First-principles data

KNbO3 (P4mm), +2.4% uniaxial strain along [100], other dimensions held / PBEsol / lowest ω_opt(Γ) (< 0 if imaginary): -252.4 1/cm / ε∞ (isotropic average): 5.880 / direction-averaged n(0): 2.425; vs measured: unstrained KNbO3 (Amm2): electronic permittivity = 4.69, refractive index = 2.3
Hf3ZrO8 (Pmm2), at 2 GPa / PBEsol / lowest ω_opt(Γ) (< 0 if imaginary): 82.32 1/cm
In3GaSb4 (P-43m) / PBEsol (remark: doubtful) / lowest ω_opt(Γ) (< 0 if imaginary): 36.33 1/cm
MoSeTe (R3m), +2.25% shear deformation between [1-100] and [11-20] / vdW-DF2 / lowest ω_opt(Γ) (< 0 if imaginary): 120.7 1/cm
GaAl3N4 (P3m1), +1.6% [0001] uniaxial strain, lateral dimensions fixed / LDA / lowest ω_opt(Γ) (< 0 if imaginary): 131.2 1/cm
wurtzite cadmium selenide (P6_3mc), ε_biax = +1.5% in the (0001) plane, all other strains zero / SevenNet-0+D3(BJ) (machine-learned potential) / lowest ω_opt(Γ) (< 0 if imaginary): 34.46 1/cm
GaBP2 (P-4m2), at the lattice parameters of AlBP2 / PET-OMAD-S (machine-learned potential) / lowest ω_opt(Γ) (< 0 if imaginary): 162.5 1/cm
SiSe2 (P6222) / PBEsol / lowest ω_opt(Γ) (< 0 if imaginary): -28.59 1/cm
hcp aluminum (P6_3/mmc) / PBE / lowest ω_opt(Γ) (< 0 if imaginary): 141.0 1/cm
germanium selenide, nanosheet, in-plane strain: +1%, biaxial / PET-OMAD-S (machine-learned potential) / lowest ω_opt(Γ) (< 0 if imaginary): 73.53 1/cm
InAlPAs (R3m), +3% equibiaxial strain in (0001) / GFN1-xTB (tight binding) / lowest ω_opt(Γ) (< 0 if imaginary): 23.96 1/cm
delafossite copper indium oxide (R-3m) / PBE / lowest ω_opt(Γ) (< 0 if imaginary): 122.0 1/cm